First-principles data

We ran GGA-PBEsol on V_As⁰ (site 4 of 5) in GaAl₅PAs₅ (Pmm2, #25) (24-atom cell, from the pure elements) and found that its formation energy E_f is 3.6 eV.
When a (001)-cut slab of ZrTiSn (about 8 Å thick (on the ordered crystal's own axes), with Ga for the outermost Sn) is calculated with HSE12, the theoretical E_g is 0.0 eV.